Simulation summary

## Bi-doped polar orthorhombic ZrO₂ (Pca2₁) with Bi on 12.5% of cation sites and charge-compensating vacancies on 3.12% of O sites, stress-free, one quasi-random Zr28Bi4O62 cell, single domain, axis 1 the long one and 3 along the polarization as counted from fluorite
PBEsol results
remark: not checked against measurements; uncertain, as one strain is very soft
d33: -4.1 pm/V
d31: -4.8 pm/V
d32: -5.9 pm/V
d15: -15.0 pm/V
d24: 10.7 pm/V

## NH₃(a) + F(a) → NH₂(a) + HF(a) step at the silicon-terminated (011) plane of IrSi (indexed with b < a < c)
harmonic transition-state theory on r2SCAN+rVV10//rev-vdW-DF2 results
remark: the same calculation in rev-vdW-DF2 missed its lab check on barriers; a lower minimum than the products' lies just after the saddle; no saddle was found on the path
base-10 logarithm of the per-site reverse rate constant in s⁻¹ at 300 °C and unit coverages: 11.8

## a single Ta adatom on bare TiN(100), unreacted with the surface
PBEsol results
remark: the same calculation in r2SCAN+rVV10 missed its lab check
E_bind vs. free atom (> 0 if bound): 4.73 eV

## gas-phase dissociation AlCl(SMe)⁻ → AlCl⁻ + SMe
ωB97M-V//ωB97X-D3(BJ) results
remark: not checked against measurements
0 K dissociation energy: 3.76 eV

## gaseous Ta(SiCl3)Cl4⁺, doublet, rearranged, cation of: tetrachloro(trichlorosilyl)tantalum
ωB97X-D3(BJ) results
Hirshfeld charge q(Ta): 0.53 e
Hirshfeld Nα − Nβ for the Ta atom: 0.75

## β-Si₃N₄(0001) with 6.0 OH/nm² and 6.0 NH/nm², reaction Ru(tmm)(CO)3 → Ru(tmm)(CO)2* + CO (Ru(tmm)(CO)3 = tricarbonyl(trimethylenemethane)ruthenium) at a full inhibitor layer of (dimethylamino)trimethylsilane (bound by SiMe3(NMe2) + H* → SiC3H9* + C2H7N; 2.0 per nm²), 1.50 nm² cell, gas at 10 Pa
transition-state theory on ωB97M-V//r2SCAN+rVV10 results
remark: not checked against measurements; a higher saddle may lie on the way; an unconfirmed saddle; the slab has a lower form; with estimated vibrations
log10(r_net / s⁻¹) per site at 150 °C, competing reactions neglected: -26.0
log10(r_net / s⁻¹) per site at 250 °C, competing reactions neglected: -21.1
log10(r_net / s⁻¹) per site at 350 °C, competing reactions neglected: -17.7

## gas-phase dissociative ionization e⁻ + ReO2(OMe) → ReO(OMe) + O⁺ + 2 e⁻
r2SCAN-D4//ωB97X-D3(BJ) results
remark: not checked against measurements
reaction threshold energy from thermochemistry at 0 K: 20.91 eV

## bare tetragonal SrTiO3(001), TiO2-ended, etch step *TiF2 + HF(g) → *TiF2-F + H (on 1 O) (HF splitting its H-F bond; once the site has reacted with 2 HF), 1.21 nm² cell
r2SCAN+rVV10 results
remark: not checked against measurements; the reference surface relaxed to a lower form
adsorption energy before reaction (negative if bound): -0.53 eV

## the gas-phase dissociative electron attachment e⁻ + SnH3(NH2) → SnH2(NH2) + H⁻
ωB97M-V//ωB97X-D3(BJ) results
remark: not checked against measurements
reaction threshold energy from thermochemistry at 0 K: 2.32 eV

## Q³ α-cristobalite SiO₂(101) surface (4.9 SiOH nm⁻²), band of the antisymmetric N-C stretch of CH3 bonded to N (mixed with the rock of CH3 bonded to C; rock of CH3 bonded to N; one mode per cell) at the reacting site after the step O-H* + Mo(NtBu)2(NMe2)2 → O-Mo(NtBu)2(NMe2)* + HNMe2, 1.6 nm² cell
r2SCAN+rVV10 results
remark: not checked against measurements; the product may have lower forms
out-of-plane IR intensity per cell: 0.3 km/mol

## the gas-phase dissociation Rh(SiH3)(CO)2 → Rh(SiH3)(CO) + CO
PBE0-D3(BJ)//ωB97X-D3(BJ) results
remark: not checked against measurements
dissociation energy at 0 K: 1.63 eV

## SiCl₃CH₃/TiSi(210) (Si termination, lattice parameters b < c < a)
detailed balance with unit sticking on rev-vdW-DF2 results
remark: this method missed its lab check on binding energies
log₁₀ of the desorption rate coefficient in s⁻¹ at 200 °C: 10.2
log₁₀ of the desorption rate coefficient in s⁻¹ at 300 °C: 11.2
log₁₀ of the desorption rate coefficient in s⁻¹ at 400 °C: 11.8

## Cr on Mo's site beside O on S's site in free-standing monolayer 2H-MoS2
r2SCAN+rVV10 results
equilibrium charge state at midgap: 0.00 e

## dissociative electron attachment to gas-phase NbO(NH₂)₃ forming NH₂⁻ and NbO(NH₂)₂
B2GP-PLYP-D3(BJ)//ωB97X-D3(BJ) results
remark: not checked against measurements; a structure keeps a stray imaginary mode
reaction threshold energy from thermochemistry at 0 K: 3.40 eV

## the aqueous cleavage of the Si-N bond of Si(NH2)3-NHSiH3 (a cluster model of silicon nitride) by H3PO4 with H3O⁺, 3 further explicit waters, etchant at 1 mol/L, its parts already together, associative path
PBE0-D3(BJ)/SMD//B3LYP-D4 results
remark: this method missed its lab check
Gibbs free energy of the reactant complex relative to the separated reactants at 25 °C: -56.6 kJ mol⁻¹
G(TS1) − G(separated reactants) for Si–O formation at 25 °C: -35.0 kJ mol⁻¹
ΔG of the first intermediate (adduct) vs. separated reactants at 25 °C: -113.6 kJ mol⁻¹
ΔG of TS2 vs. separated reactants (H transfer, 25 °C): -102.5 kJ mol⁻¹
second-intermediate free energy referenced to the free reactants (adduct, 25 °C): -111.0 kJ mol⁻¹
relative Gibbs energy of the third transition state (Si-O bond formation, 25 °C, separated reactants = 0): -82.1 kJ mol⁻¹

## an N vacancy near the interface of Si3N4 on the polar faces of GaN, 3.9 Å into the GaN from interface 1, the Ga face, (0001), of GaN against Si3N4, at a site bonded to 4 Ga
HSE06 results
remark: one site in one model; a metastable level; this method missed its lab check
defect transition level above the valence band of GaN for charge +3 → +2, without lattice relaxation after the transition: 1.47 eV
E_rel (q: +3 → +2, after the vertical transition): 0.95 eV
offset ΔQ of the potential energy minima in the configuration coordinate diagram, +3/+2: 4.0 amu^½ Å